monoclinic Zn2CdMgTe2Se2 (space group C2, no. 5); PBEsol+D3(BJ) (remark: doubtful: it includes the strain energy of another functional's geometry); mixing enthalpy with respect to I-42m MgCdZn2Te4 and I-42m MgCdZn2Se4: 7.659 meV atom⁻¹